Calculated properties

formula  symmetry  system  theory  result
monoclinic RuPtNi₂Ge₄  Pm, #6  +1.2% biaxial strain in the (001) plane  DFT-PBEsol  mean atomic volume 14.6 A^3/atom
La3GdPt4Bi4  P-43m  -  MACE-MPA-0 (machine-learned potential)  mean atomic volume 27.4 A^3/atom
TiNbCu2  Pmm2  at 8 GPa  DFT-PBE  DOS within ~0.2 eV of EF 0.698 states/eV per atom; mean carrier speed at the Fermi energy 3.937 10⁵ m/s
Si2C3  I-4m2  +2.4% uniaxial strain along [001], other dimensions held  DFT-r2SCAN  direction-averaged hole mass mh (harmonic mean) 0.520 m0; strain energy Es 8.439 meV per atom; tension-positive uniaxial stress 12.02 GPa